Computed values

Within HSE06, TlAu2Sb (Pm) is found to have a calculated VBM–CBM gap of 0.00 eV.
As measured, unstrained AlSb (sphalerite, F-43m) has a band gap of 1.58 eV (300 K, indirect). AlSb (F-43m) (-2.4% biaxial strain in the (001) plane) was studied in DD-RSH-CAM, where its calculated VBM–CBM gap equals 1.48 eV.
Within LDA, TiTaN2 (Pmmn) is found to have a calculated VBM–CBM gap of 0.00 eV.
Measurements on unstrained Y2O3 (Ia-3) find a band gap of 5.5 eV. Within HSE06, monoclinic Y2O3 (C2/m) (+3.38% shear strain between [100] and [010]) is found to have a calculated VBM–CBM gap of 5.57 eV.
monoclinic Fe₂CoPt₆Ni₃ (C2/m) was studied in rev-vdW-DF2, where its calculated VBM–CBM gap equals 0.00 eV.
Pd2Ag2Al (I4/mmm) was studied in HSE06, where its calculated VBM–CBM gap equals 0.00 eV.
rhombohedral NaIrS₂ (R3m) was studied in evGW0@PBEsol, where its calculated VBM–CBM gap equals 1.60 eV.
In experiments on unstrained MnNi3 (ordered fcc, Pm-3m), the band gap is 0 eV (metallic, no gap). Within MVS, L12 MnNi₃ (uniaxial strain ∥ [110]: +2%, transverse dimensions constant) is found to have a calculated VBM–CBM gap of 0.00 eV.
Within r2SCAN, Ti4C3 (R3m) (on the lattice of Mo4C3) is found to have a calculated VBM–CBM gap of 0.00 eV.
Ruddlesden-Popper Ba2SnO4 (I4/mmm) was studied in DD-RSH-CAM, where its calculated VBM–CBM gap equals 5.60 eV.
Measurements on YAl2Si2 (CaAl2Si2 type, P-3m1) find a band gap of 0 eV (a metal, no gap). Within HSE03, monoclinic YAl₂Si₂ (C2/m) is found to have a calculated VBM–CBM gap of 0.00 eV.
Within PBEsol, TiRuNiAl (P4mm) is found to have a calculated VBM–CBM gap of 0.00 eV.
orthorhombic Sn₄Se₃Te (Pmmm) was studied in HSE06, where its calculated VBM–CBM gap equals 0.00 eV.
rhombohedral HfZrCS (R3m) was studied in GAM, where its calculated VBM–CBM gap equals 0.00 eV.
Within HSE06, Cu2GeSTeSe (P21) is found to have a calculated VBM–CBM gap of 0.83 eV.
Within HSE06+D3(BJ), Pd2PtTeS5 (Cm) is found to have a calculated VBM–CBM gap of 0.00 eV.
monoclinic RbK₃Zn₂Se₄ (Cm) was studied in RS-DDH, where its calculated VBM–CBM gap equals 3.84 eV.
NaAg2BiBr3Cl3 (P1) was studied in GW (G0W0 from r²SCAN), where its calculated VBM–CBM gap equals 4.23 eV.
In the lab, GaP (phase not stated) shows a band gap of 2.26 eV (indirect, approximate). rock-salt GaP (Fm-3m) was studied in WC+SOC, where its calculated VBM–CBM gap equals 0.00 eV.
trigonal In₃Bi₂ (P3̄m1) (at the lattice parameters of In₃Sb₂) was studied in HSE06, where its calculated VBM–CBM gap equals 0.00 eV.
trigonal ScInAlN₃ (P3̄m1) was studied in HSE06, where its calculated VBM–CBM gap equals 2.11 eV.
tetragonal Ta₂WB₂ (P4/mbm) was studied in PBEsol, where its calculated VBM–CBM gap equals 0.00 eV.
Within HISS, rhombohedral CsYIn₂Cl₆ (R3) is found to have a calculated VBM–CBM gap of 4.70 eV.
Within HSE12, L21 TiCo₂Sn (remark: doubtful) is found to have a calculated VBM–CBM gap of 0.00 eV.